Simulation summary

| Crystal | Symmetry | Case | Functional | Remark | Result |
|---|---|---|---|---|---|
| a Si dangling bond (backed by two C and one O) with added H near the interface of SiO2 on 3C-SiC(001) | - | 0.8 Å into the 3C-SiC from interface 1 | HISS | one site in one model; shallow levels aren't counted; a lower structure may be missing | stable charge across the gap of 3C-SiC 0.00 e |
| GaN | - | V(Ga)-Al(Ga) pair, net spin 1 μB at charge -2 and 0 μB at charge -3 | HSE06 hybrid DFT | such barriers missed their lab check, and real ones can be far lower | classical activation energy for electron capture at charge -2, from the CC diagram 0.05 eV; ΔE_b for e⁻ capture (Marcus), initial charge state -2 0.07 eV; ΔE_b for h⁺ capture (Marcus), initial charge state -3 1.06 eV |
| Co | P63/mmc | cleavage through a sheet of Au on Co sites in the (0001) plane, 4.78 Au per nm² or 1 per 4 primitive cells of the plane, neutral cell, cut between atomic planes 1.98 Å apart | GGA-PBEsol | - | maximum atomic moment m_max at a rigid cleavage opening of 0.25 Å 1.71 Bohr magnetons; maximum atomic moment m_max at a rigid cleavage opening of 0.45 Å 1.74 Bohr magnetons; maximum atomic moment m_max at a rigid cleavage opening of 0.51 Å 1.74 Bohr magnetons; maximum atomic moment m_max at a rigid cleavage opening of 0.65 Å 1.75 Bohr magnetons; maximum atomic moment m_max at a rigid cleavage opening of 0.9 Å 1.76 Bohr magnetons; maximum atomic moment m_max at a rigid cleavage opening of 1.4 Å 1.77 Bohr magnetons |
| the reaction CH3CC* → CH2CC* + H* on Al-terminated Ni2Al3(10-11) | - | - | optB88-vdW//rev-vdW-DF2 | the same calculation in rev-vdW-DF2 missed its lab check | energy barrier for the surface reaction from the adsorbed initial state 1.12 eV |
| α-quartz SiO2(0001) with 9.7 F per nm², after replacing 2.1 O per nm² by 2 F each | - | 1.44 nm² cell | r²SCAN+rVV10 | - | mean Bader charge before modification of surface Si bonded to 1 F of the added atoms 3.37 e; mean net atomic charge (Bader) after modification, surface Si with 1 added F neighbors 3.39 e; mean d(Si–O) of intact back bonds, pre-modification, surface Si receiving 1 added F 1.610 Å; post-modification average Si–O back-bond distance (unbroken bonds) at surface Si sites with 1 added F 1.602 Å |
| MgF2 surface with (110) orientation | - | ligand transfer F* + HBr → Br* + HF, which hands Br to a top Mg atom (originally bonded to 5 F), 1.58 nm² cell | r²SCAN+rVV10 | this method missed its lab check on barriers; no saddle was found; the ligand ends on another atom | activation energy from the adsorbed state 1.25 eV |
| clean (110) facet of GaP | - | etch step *GaF2 + F2(g) → *GaF2-F + F (on 1 P), where F is shared with Ga (F2 splitting its F-F bond; once the site has reacted with 2 F2), 1.25 nm² cell | RPBE//r²SCAN+rVV10 | not checked against measurements; a barrierless path may exist; a higher saddle may lie on the way; a lower path may exist; a surface atom is also pulled from its site; the molecule first splits at other atoms; the saddle covers only a later part of the step | activation energy barrier with the start of the path taken as zero 0.59 eV; transition state energy E_TS referenced to the free reactants -5.26 eV |
| amorphous InGaZnO_x (In/Ga/Zn molar ratio 2/1/1) | - | In atom (with a share of the trapped electrons; neighbours O at 2.17, 2.18, 2.20, 2.37 and 2.37 Å; nearest metal In at 2.86 Å; 2.74 Å from the defect) at interstitial H (charge -1; as a hydroxyl; nearest metals Zn at 2.6 Å, Ga at 2.7 Å, In at 2.7 Å, In at 2.7 Å and Zn at 3.1 Å) | LAK on r²SCAN geometries | such values missed their lab check, which had only other elements; a learned potential made the glass; it may ionize in a larger cell; metals trap two of the electrons, and in HSE06 such forms are almost never as stable as charge +1 | ¹¹⁵In quadrupolar coupling constant C_Q 203 MHz; asymmetry parameter η of the electric field gradient tensor 0.76 |